Calculated properties

Compound  Symmetry  Theory  Result
Pd2PtSe4  Imma, #74  DFT (r2SCAN)  ε2^inter(3 eV) 11; ε2^inter(5 eV) 4.7
BaCa2Ag2  I4/mmm, #139  DFT (r2SCAN)  ε2^inter(0.5 eV) 65; ε2^inter(0.75 eV) 44; ε2^inter(1 eV) 34; ε2^inter(1.25 eV) 30; ε2^inter(1.5 eV) 15; ε2^inter(2 eV) 5.4
Ni7ZnP2  I4/mmm, #139  DFT (r2SCAN)  ε2^inter(3 eV) 11; ε2^inter(5 eV) 5.2
ScRuPtZn  Pmmm, #47  DFT (r2SCAN)  ε2^inter(0.5 eV) 30; ε2^inter(0.75 eV) 31; ε2^inter(1 eV) 26; ε2^inter(1.25 eV) 25; ε2^inter(1.5 eV) 18; ε2^inter(2 eV) 24